First-principles data

orthorhombic B₇MnTb₃ (space group Cmcm, no. 63) by DFT-r2SCAN => free-carrier plasma frequency 1.48 eV, square root of the mean-square Fermi velocity 2.20 ×10⁵ m/s, interconnect figure of merit ρλ 56.3 ×10⁻¹⁶ Ω m², ω_p,min 1.18 eV, maximum plasma frequency 1.65 eV, electrical resistivity times electron mean free path (ρ·λ) for transport along the best axis 45.0 ×10⁻¹⁶ Ω m²
AgPtTe4 (space group P2/m) by r2SCAN+rVV10 => electric field gradient V_zz at Ag 8.85 ×10²¹ V/m², η of the EFG at Ag 0.09
monoclinic F₁₈O₈Pb₇V₄ (space group P2₁/c, no. 14) by r2SCAN + spin-orbit coupling => spin splitting ΔE_VB 0.00 meV, valence-band spin-splitting constant 0.00 eV Å, spin splitting Δ_CB 0.00 meV, conduction-band spin-splitting coefficient α 0.00 eV Å
monoclinic MoO₉Te₂Th (space group C2/c, no. 15) by DFT-r2SCAN => Te 5s orbital occupancy per atom 1.4, occupied Te 5s band centre relative to the VBM -7.73 eV, Te 5p orbital occupancy per atom 1.8, occupied Te 5p band centre relative to the VBM -3.95 eV, O 2p orbital occupancy per atom 4.8, occupied O 2p band centre relative to the VBM -2.33 eV
SrMnS2 (space group P21/c) by DFT-HSE06 => theoretical energy band gap 3.2 eV
orthorhombic P₄Rh₄Sc₃ (space group Immm, no. 71) by DFT-r2SCAN => Sc 3d partial density of states at the Fermi level per eV per Sc atom 0.44, Rh 4d partial density of states at the Fermi level per eV per Rh atom 0.43, P 3p partial density of states at the Fermi level per eV per P atom 0.23
tetragonal CsRb₂Se₄V (space group I4̄2m, no. 121) by DFT-r2SCAN => r2SCAN band gap without spin-orbit coupling 1.47 eV
cubic LaO₄Sc₂ (space group Fd3̄m, no. 227) by DFT-r2SCAN => elastic constant C11 174 GPa, elastic constant C12 133 GPa, elastic constant C44 66.2 GPa
tetragonal AgLa₂Ni₄Si₃ (space group P4̄m2, no. 115) by DFT-r2SCAN => La 5d partial density of states at the Fermi level per eV per La atom 0.70, La 4f partial density of states at the Fermi level per eV per La atom 0.083, Ni 3d partial density of states at the Fermi level per eV per Ni atom 0.66, Ag 4d partial density of states at the Fermi level per eV per Ag atom 0.11, Si 3p partial density of states at the Fermi level per eV per Si atom 0.54
rhombohedral Nb₃O₂₄P₆W (space group R3, no. 146) by r2SCAN+U => valence band edge splitting ΔE_v between spin channels 2.65 eV, energy of the other spin channel's band edge above the conduction band minimum 0.04 eV
monoclinic Co₂PtZr₈ (space group C2/m, no. 12) by DFT-r2SCAN => net spin moment 0.0 μ_B/atom
orthorhombic In₂S₂Se₂Sr (space group Cccm, no. 66) by r2SCAN+rVV10 => average volume per atom 27 Å3/atom
BaLa2Si6 (space group P6/mmm) by DFT-r2SCAN => La NQCC (absolute value) 8.24 MHz, highest zero-field quadrupole resonance frequency of the La nuclei 1.76 MHz, electric field gradient V_zz at Si -3.21 ×10²¹ V/m², η of the EFG at Si 0.26
V3CrFe2 (space group Cmmm) by DFT-r2SCAN => E_form -0.1 eV atom⁻¹
LiGdUF8 (space group I-4) by r2SCAN+U => valence band edge splitting ΔE_v between spin channels 2.97 eV, energy of the other spin channel's band edge above the conduction band minimum 1.08 eV
orthorhombic S₃SbSr (space group Pnma, no. 62) by DFT-r2SCAN => electric field gradient V_zz at Sr -2.82 ×10²¹ V/m², η of the EFG at Sr 0.12, Sr NQCC (absolute value) 20.8 MHz, highest zero-field quadrupole resonance frequency of the Sr nuclei 3.46 MHz, electric field gradient V_zz at Sb -7.43 ×10²¹ V/m², η of the EFG at Sb 0.04
orthorhombic BaIrP (space group Cmce, no. 64), 193Ir Mössbauer spectrum by DFT-r2SCAN => δ_IS (Ir, rel. to Ir metal) 0.47 mm/s
tetragonal AuY₄Zn₃ (space group P4/mmm, no. 123) by DFT-r2SCAN => Re(ε) at 633 nm -0.59, absorptive part ε_2 of the complex permittivity for 633 nm light 15
LaCo2SnN (space group Cmcm) by DFT-r2SCAN => E_form -0.5 eV atom⁻¹
tetragonal Np₃O₁₀Rb₄ (space group I4/mmm, no. 139) by r2SCAN+U => mean Bader effective charge Q_B of Rb 0.85 e, mean Bader effective charge Q_B of Np 2.72 e, mean Bader effective charge Q_B of O -1.16 e
monoclinic Ag₂Bi₂CsRb₃ (space group Pm, no. 6) by r2SCAN+rVV10 shifted to the HSE06 gap => index of refraction at 589 nm along a principal axis tilted 33° from a 3.27, refractive index along the b axis at 589 nm 4.06, n (λ = 589 nm, E at 48° to c) 4.40
orthorhombic CuSc (space group Pnma, no. 62) by DFT-r2SCAN => Sc 3d partial density of states at the Fermi level per eV per Sc atom 0.95, Cu 3d partial density of states at the Fermi level per eV per Cu atom 0.075
TiV2C (space group Cmcm) by DFT-r2SCAN => unscreened free-electron (Drude) plasma energy 3.29 eV, unscreened plasma energy (minimum over polarisation directions) 2.69 eV, position of the lowest plasmon resonance 14.50 eV, total solar absorptance of an opaque surface 45 %, VLT (10 nm film) 20 %, hyperbolic bandwidth 0.00 eV
AuZnAl4 (space group P4/mmm) by DFT-r2SCAN => interband ε_2 averaged over 800–2500 nm 24